1. polycrystalline fluorite CoSi2 interconnect line with a 1 nm nonconducting liner, trench twice as deep as wide, 295 K, diffuse walls, grain length three times the conductor's width: LAK + a Boltzmann-Landauer line model (remark: not checked against measurements; some of the line model's inputs missed their lab checks; the grain boundaries' resistance may not be converged; a grain boundary is taken without spin, though a magnetic state lies lower; the grain boundaries' resistance may depend on the cell) linear resistance (R per unit length) of the line in a 12 nm wide trench 1080 Ω/μm
2. hydroxylated monoclinic HfO₂(001) surface with a bridging OH density of 7.6 nm⁻², reaction O-H* + TaCl5 → O-TaCl4* + HCl (first ligand exchange), 1.06 nm² surface cell: transition-state theory on rev-vdW-DF2//r2SCAN+rVV10 (remark: r2SCAN+rVV10 missed its lab check on barriers; a lower path may exist) lg(k/s⁻¹), adsorbed state → TS, at 100 °C 5.4, lg(k/s⁻¹), adsorbed state → TS, at 200 °C 6.9, lg(k/s⁻¹), adsorbed state → TS, at 300 °C 7.9, lg(k/s⁻¹), adsorbed state → TS, at 400 °C 8.7
3. pristine Mo(110), band of the up-and-down vibration of H bonded to three Mo (mixed with the in-plane vibration of H bonded to three Mo; 2 modes per cell) at the reacting site after the step H2 → H* + H* (H2 dissociates at a bond to H), cell area 1.1 nm²: r2SCAN+rVV10 (remark: such values missed their lab check in r2SCAN+rVV10; the product may have lower forms) intensity-weighted ⟨ν̃_harm⟩ 1180 1/cm, harmonic freq. (deuterated, H → D) 835 1/cm
4. single C-for-Si substitution 0.4 Å under the terminating Sc plane of ScSi(010), axes c < a < b: rev-vdW-DF2 height h of C above the top atoms of the bare surface -0.87 angstrom, distance of C from the ideal lattice position 0.47 angstrom, nearest-neighbor C–Si distance 2.10 angstrom, Bader charge of the carbon atom -2.11 e, maximum displacement of the host atoms 0.21 angstrom
5. 3R-MoS₂ (space group R3m, No. 160), substitutional Cu on the Mo site: r2SCAN+rVV10 with HSE06 band edges (remark: this method missed its lab check on levels) ZPL position for electron capture by a center of charge 0 0.96 eV, relaxation energy for electron capture in charge state 0 0.03 eV, FWHM at room temperature of the luminescence from electron capture by a centre of charge 0 0.09 eV
6. phosphosilicate glass (P/Si molar ratio 0.125, simulated as Si₃₂P₄O₇₄), one N2 molecule, most stable location in one simulation box, center-to-nearest-atom distance in undisturbed glass: 3.21 Å, shortest contact: N···O 3.08 Å: r2SCAN+rVV10 (remark: not checked against measurements; the glass is a bond-switching model) dissolution energy (referenced to the free gas, negative if favorable) -0.34 eV, ZPE correction to the solution energy 0.02 eV
7. BaZnSn (space group P63/mmc), r2SCAN structure: LAK ρ₀λ product along a (constant mean free path approximation) 84.5 ×10⁻¹⁶ Ω m², resistivity–mean free path product for transport along c, constant-λ approximation 203 ×10⁻¹⁶ Ω m², ρλ product (constant mean free path, from the direction-averaged conductivity) 105 ×10⁻¹⁶ Ω m²
8. Si(100)(2×1) with H–Si–Si–H dimers after replacement of H by Br to a coverage of 0.8 × 10¹⁴ atoms/cm², recoil ejection of Br from the surface, 4.922 eV Br recoil perpendicular to and away from the surface, outermost site, 1 Br–Si surface bond, cell area 1.18 nm², 0 K, one run: r2SCAN molecular dynamics ΔE_pot at 16.19 fs 0.74 eV, ΔE_pot at 33.79 fs 1.68 eV, ΔE_pot at 53.59 fs 2.59 eV, ΔE_pot at 77.79 fs 3.37 eV, ΔE_pot at 110.79 fs 3.76 eV
9. Sn at the Rh Σ3 (112)[11̄0] symmetric tilt GB (fcc), solute concentration at the boundary of 1 atom/0.71 nm²: PBEsol (remark: only its sign in r2SCAN was checked against measurements) change in Griffith work of interfacial separation per solute atom (Rice-Wang, negative if embrittling), solute at the energetically preferred site on either fracture surface -1.47 eV
10. Al(111) with its terrace covered by 0.9 Br per nm², etch step *AlBr + *Br → AlBr2(g) (the Al is an adatom, and takes Br from the terrace), 1.10 nm² surface cell: transition-state theory on RPBE//r2SCAN+rVV10 (remark: not checked against measurements; the products lie above the transition state; the saddle may be that of another motion) decimal logarithm of the rate constant for surmounting the barrier (s⁻¹) at T = 25 °C 11.4, decimal logarithm of the rate constant for surmounting the barrier (s⁻¹) at T = 250 °C 11.8, decimal logarithm of the rate constant for surmounting the barrier (s⁻¹) at T = 600 °C 12.1
11. SiO₂/Si₀.₇₅Ge₀.₂₅(001) strained to Si, Si dangling bond (backed by two Si and one Ge, a centre of the Pb family) near the interface, 0.9 Å into the Si0.75Ge0.25 from interface 1, total charge +1, reaction: Si-H → bare Si + H in a nearby bond: HISS + transition-state theory with a kT/h prefactor (remark: one path at one site in one model; more than one step, with one saddle converged; the products have a lower arrangement; the same calculation in HSE06 missed its lab check) log10(k_rev/s⁻¹) with zero-point energy correction at 125 °C 3.6, log10(k_rev/s⁻¹) with zero-point energy correction at 400 °C 7.7
12. the gas-phase dissociation GaH2 → GaH + H: B2GP-PLYP-D3(BJ)//ωB97X-D3(BJ) (remark: not checked against measurements) D_0 1.63 eV
13. monoclinic (P21/c) Hf0.5Zr0.5O2 with Y on 12.5% of the cation sites and Nb on 12.5% of the cation sites, stress-free, one quasi-random Hf12Zr12Y4Nb4O64 cell: r2SCAN+rVV10 mean atomic charge of Y from Bader analysis 2.23 e, mean atomic charge of Hf from Bader analysis 2.72 e, mean atomic charge of Zr from Bader analysis 2.68 e, mean atomic charge of Nb from Bader analysis 2.87 e, mean atomic charge of O from Bader analysis -1.33 e
14. Ir₆₅P₃₅ as a non-crystalline solid, liquid-quenched, without atomic vibrations: r2SCAN + Kubo-Greenwood on PBEsol geometries (remark: this method missed its lab check on glasses; a learned potential made the glass) residual resistivity ρ0 200 μΩ cm
15. 4H-CSi, substitutional N on the C site neighboring a Si vacancy, 4H polytype, charge 0, spin 3/2, on the hexagonal site of C and the quasi-cubic site of Si, about Cs symmetry, nucleus: C with 4 Si at 1.88 to 1.91 Å, 2.92 Å from the atom with the most spin, mean of 2 alike: DD-PBE0 on HSE06 geometries (remark: a state with opposed spins is lower; not HSE06's ground state) isotropic ¹³C hyperfine coupling constant 6.73 MHz, dipolar ¹³C hyperfine coupling constant T (A∥ = a_iso + 2T) 1.65 MHz, Voronoi spin population of the atom 0.045 electrons
16. substitutional In on an Hf site near the amorphous HfO₂/amorphous InGaZn₄O₇ interface, 5-coordinated site (all O) in amorphous HfO₂, 0.7 Å away from interface 1: HISS (remark: one site in one model; the same calculation in HSE06 missed its lab check) effective electron correlation energy, U_eff, of the defect in charge state 0 -0.24 eV
17. CNH adsorbed at the Al-terminated γ-TiAl(110) surface: rev-vdW-DF2 (remark: this method missed its lab check) E_f [CH₄(g)/NH₃(g)/H₂(g) reference] 1.15 eV
18. Cu₂O(100) with 5.6×10¹⁴ cm⁻² bridging OH (copper native oxide model), reaction O-[C6H11]* + Hf(NMe2)4 → O-Hf(NMe2)3* + [C6H11]NMe2 (Hf(NMe2)4 = tetrakis(dimethylamido)hafnium) at a full inhibitor layer of 3-hexyne (bound by hexyne + H* → C6H11*; 2.8 per nm²), 1.43 nm² supercell: r2SCAN+rVV10 (remark: not checked against measurements; a higher saddle may lie on the way; from a constrained structure, not a true saddle) apparent activation energy relative to the separated reactants 2.21 eV, activation energy from the adsorbed state 2.80 eV
19. the aqueous cleavage of the Ge-H bond of Ge(SiH3)3-H (a cluster model of SiGe) by HF, 3 further explicit waters, etchant at 1 mol/L, direct path with no adduct: ωB97M-V/SMD//B3LYP-D4 (remark: this method missed its lab check) Gibbs energy change ΔG for forming the prereaction complex from the separated reactants at 25 °C 32.1 kJ/mol, ΔGTS relative to the free reactants at 25 °C (Ge–F formed, Ge–H broken, H transferred) 149.2 kJ/mol, ΔG of the product complex vs. separated reactants (25 °C) 25.2 kJ/mol
20. a shorted capacitor of polar (Pca21) Hf0.5Zr0.5O2 (111) between Ru(0001) electrodes, 6 cation planes thick, ordered alloy, hcp Ru strained to fit the film, abrupt single-domain model, polarization counted from cubic fluorite, with Ta in place of all the outermost cations and 1/2 O added for each outermost cation at its top interface, polarized toward the top interface: HSE06 band edges on the r2SCAN+rVV10 line-up (remark: this method missed its lab check; the film became distorted at an interface) electron injection barrier at the electrode from which the polarization points away 2.13 eV, electron Schottky barrier height with polarization pointing toward the interface 1.69 eV, hole injection barrier at the electrode from which the polarization points away 3.59 eV, depth of the valence-band maximum below the electrode Fermi level (P toward the interface) 4.04 eV
21. gaseous MoCl(PMe3), name: chloro(trimethylphosphine)molybdenum: ωB97X-D3(BJ) molybdenum–chlorine distance 2.351 angstrom, molybdenum–phosphorus distance 2.497 angstrom, angle Cl-Mo-P 180 deg
22. gas-phase TS connecting the reactants CH₃CH₂OH and SiH(NH₂)₃ with the products H₂ and Si(NH₂)₃(OCH₂CH₃), singlet path; second reactant: a molecular model of a hydride on nitride; surface modeled: silicon nitride: ωB97X-D3(BJ) magnitude of the imaginary wavenumber 976 1/cm, length of the additional H-Si bond between the two reactants 1.92 angstrom, MBO of the extra H–Si bond between the two reactants 0.15, Hirshfeld fragment charge (first reactant) 0.11 e
23. HexSH adsorbed on hydroxylated α-Al2O3(0001), with 15.3 bridging OH per nm², adsorbed without dissociation, 0.73/nm²: rev-vdW-DF2//r2SCAN+rVV10 (remark: not checked against measurements) adsorption energy E_ads (negative = exothermic) -0.73 eV
24. extra H atom at an interstitial site near the amorphous ZrO₂/amorphous SiO₂ interface, 0.8 Å from interface 1 in a-SiO₂, bonded to 1 O for q = +1 and to 1 Zr for q = -1: HSE06 (remark: one site in one model; a metastable level; includes a wider rearrangement of the stack; the H stays a proton, with its electrons on the stack's own atoms; not converged with the cell's size; this method missed its lab check; includes rebonding) E − EV of amorphous ZrO₂ for the vertical -1 → 0 transition 0.11 eV, reorganisation energy released in charge state 0 after vertical charge transition from -1 2.54 eV, ΔQ = (Σ mi ΔR_i²)^½ between charge states 0 and -1 25.5 amu^½ Å